First-principles data

Formula  Symmetry  Case  Functional  Remark  Surface energy [J/m²]  experiment
(11-20) C2 Si1 Ti1 surface  P3m1  4.8 Å film  vdW-DF-C09  doubtful: it includes the strain energy of another functional's geometry  2.61  -
(010) ordered GeS0.5Se0.5 surface  Cm  7.7 Å film  RPBE  doubtful: it includes the strain energy of another functional's geometry  -0.03  -
(11-20) Ag1 Al2 Cu1 O4 surface  P-6m2  5.8 Å film  vdW-DF-cx  -  1.70  -
(11-20) Al4 Ti1 surface  R-3m  7.3 Å film  PET-OMAD-S (machine-learned potential)  -  1.38  -
(110) Ga1 P1 surface  -  5.8 Å film  PET-OMat-S (machine-learned potential)  -  0.79  surface energy 1.5 J/m² (single crystal, (110) face, indentation bend fracture)
SnGeO4  Cmmm  (100) surface, 9.8 Å film  RPBE  doubtful: it includes the strain energy of another functional's geometry  0.83  -
(010) marcasite FeTe2 surface  -  12.3 Å film  PBEsol  -  1.07  -
alpha-quartz GeO2  P3221  (0001) surface, 9.6 Å film  r2SCAN+rVV10  doubtful: it includes the strain energy of another functional's geometry  0.70  -
(110) Au1 Co2 Mn1 surface  Pmm2  8.6 Å film  PBE  -  1.46  -
(100) Cl1 K1 O3 surface  Pnma  13.8 Å film  PBEsol  doubtful: it includes the strain energy of another functional's geometry  0.09  -
(100) B11 TiAg surface  P4/nmm  4.3 Å film  RPBE  doubtful: it includes the strain energy of another functional's geometry  1.55  -
(010) ordered Ga0.6Al0.4As surface  Cm  6.0 Å film  SevenNet-l3i5 (machine-learned potential)  -  0.63  -
(11-20) Co1 Ni1 Si4 surface  R-3m  7.5 Å film  PBEsol  -  1.77  -
MgZnO2  Pmc21  (010) surface, 5.7 Å film  revPBE+D3(BJ)  doubtful: it includes the strain energy of another functional's geometry  1.45  -
(11-20) WC-type TaN surface  -  8.9 Å film  PBE  -  3.09  -
(001) As1 Cu1 Mg1 surface  P4/nmm  6.3 Å film  SevenNet-l3i5 (machine-learned potential)  -  0.51  -
HfTiO4  P21  (001) surface, 10.1 Å film  PBEsol  -  2.58  -
(010) Ag1 Al1 Se1 Te1 surface  Cc  4.4 Å film  PET-OMat-S (machine-learned potential)  -  0.19  -
(110) fcc Co surface  -  20.0 Å film  PBEsol  doubtful: it includes the strain energy of another functional's geometry  2.79  Co (Fm-3m): mean surface energy 1.95 J/m² (solid-vapour, near melting point)
(10-10) ordered Hf0.5Zr0.5C surface  R-3m  5.7 Å film  PBEsol  -  4.06  -
(010) Pd1 Pt1 Si2 surface  Pmc2_1  6.1 Å film  LDA  doubtful: it includes the strain energy of another functional's geometry  2.44  -
(10-10) Al1 N1 surface  -  8.1 Å film  r2SCAN  doubtful: it includes the strain energy of another functional's geometry  2.39  -
ZnO  F-43m  (110) surface, 6.4 Å film  r2SCAN  -  1.15  -
AgFeAs  P4/nmm  (001) surface, 12.0 Å film  r2SCAN  doubtful: it includes the strain energy of another functional's geometry  0.83  -
(010) O3 Pb2 surface  Cmcm  5.5 Å film  PBEsol  -  0.35  -
(10-10) Cu1 Zn1 surface  R-3m  6.0 Å film  PBE  doubtful: it includes the strain energy of another functional's geometry  1.00  -
(110) ordered TiGa0.5Al0.5 surface  Pmmm  9.3 Å film  PBE  -  1.63  -
(110) B3 AlP surface  -  9.7 Å film  LDA  doubtful: it includes the strain energy of another functional's geometry  1.12  -
LaB5C  P4mm  (110) surface, 5.9 Å film  PBE  -  2.04  -
(110) Ga1 Sb1 surface  -  8.6 Å film  SevenNet-0+D3(BJ) (machine-learned potential)  -  0.58  -
(010) ordered Ta0.5Nb0.5As0.5P0.5 surface  Imm2  3.4 Å film  optB88-vdW  doubtful: it includes the strain energy of another functional's geometry  1.90  -
(111) AuCu3-type LaSn3 surface  -  13.7 Å film  revPBE  doubtful: it includes the strain energy of another functional's geometry  0.40  -